## 4H-SiC, diffusion of interstitial cobalt, path: the lowest for long-range travel within one plane, charge 0
DFT-r2SCAN results
remark: the supercell may bias an open shell's anisotropy; not checked against measurements
lowest principal value of the saddle's elastic dipole less the ground state's orientation average (positive if it expands the crystal): -0.4 eV
middle principal value of the saddle's elastic dipole less the ground state's orientation average (positive if it expands the crystal): 9.7 eV
highest principal value of the saddle's elastic dipole less the ground state's orientation average (positive if it expands the crystal): 16.2 eV

## fcc Cu, migration of the Ni(Cu)–V(Cu) pair, path: the lowest for long-range travel
RPBE results
remark: a rival form or path lies close; the same calculation in PBEsol missed its lab check
lowest principal value of the saddle's elastic dipole less the ground state's orientation average (positive if it expands the crystal): -0.7 eV
middle principal value of the saddle's elastic dipole less the ground state's orientation average (positive if it expands the crystal): -0.3 eV
highest principal value of the saddle's elastic dipole less the ground state's orientation average (positive if it expands the crystal): 5.4 eV

## N2 O1 Si2 [Cmc21], diffusion of interstitial magnesium, path: the lowest for long-range travel along one line, charge +2
DFT-PBEsol results
remark: not checked against measurements
lowest principal value of the saddle's elastic dipole less the ground state's orientation average (positive if it expands the crystal): 2.1 eV
middle principal value of the saddle's elastic dipole less the ground state's orientation average (positive if it expands the crystal): 7.1 eV
highest principal value of the saddle's elastic dipole less the ground state's orientation average (positive if it expands the crystal): 13.1 eV

## cubic diamond (C), migration of the Sn(C)–V(C) pair, path: the lowest for long-range travel, charge -2
DFT-r2SCAN results
remark: depends on the cell's size; this method missed its lab check
lowest principal value of the saddle's elastic dipole less the ground state's orientation average (positive if it expands the crystal): -27.7 eV
middle principal value of the saddle's elastic dipole less the ground state's orientation average (positive if it expands the crystal): 29.1 eV
highest principal value of the saddle's elastic dipole less the ground state's orientation average (positive if it expands the crystal): 49.5 eV

## ordered Hf0.5Zr0.5O2 [Pc], diffusion of interstitial boron, an ordered alloy, path: the lowest for long-range travel along one line, charge +3
DFT-r2SCAN results
remark: a rival form or path lies close; not checked against measurements
lowest principal value of the saddle's elastic dipole less the ground state's orientation average (positive if it expands the crystal): -8.6 eV
middle principal value of the saddle's elastic dipole less the ground state's orientation average (positive if it expands the crystal): -2.1 eV
highest principal value of the saddle's elastic dipole less the ground state's orientation average (positive if it expands the crystal): 5.9 eV

## wurtzite GaN [P63mc], migration of the Hf(Ga)–V(Ga) pair, path: the lowest for long-range travel within one plane, charge -2
DFT-r2SCAN results
remark: a rival form or path lies close; not checked against measurements
lowest principal value of the saddle's elastic dipole less the ground state's orientation average (positive if it expands the crystal): -11.6 eV
middle principal value of the saddle's elastic dipole less the ground state's orientation average (positive if it expands the crystal): 3.3 eV
highest principal value of the saddle's elastic dipole less the ground state's orientation average (positive if it expands the crystal): 11.1 eV

## zinc blende GaP [F-43m], diffusion of interstitial nitrogen, path: the lowest for long-range travel, charge 0
DFT-PBEsol results
remark: not checked against measurements
lowest principal value of the saddle's elastic dipole less the ground state's orientation average (positive if it expands the crystal): -4.3 eV
middle principal value of the saddle's elastic dipole less the ground state's orientation average (positive if it expands the crystal): -1.7 eV
highest principal value of the saddle's elastic dipole less the ground state's orientation average (positive if it expands the crystal): 5.1 eV

## ZrSiO4 [I41/amd], Cl migration by the vacancy mechanism, path: the lowest for long-range travel, on O's site, paired with a vacancy of O, charge +3
DFT-r2SCAN results
remark: not checked against measurements
lowest principal value of the saddle's elastic dipole less the ground state's orientation average (positive if it expands the crystal): -10.1 eV
middle principal value of the saddle's elastic dipole less the ground state's orientation average (positive if it expands the crystal): 9.0 eV
highest principal value of the saddle's elastic dipole less the ground state's orientation average (positive if it expands the crystal): 17.1 eV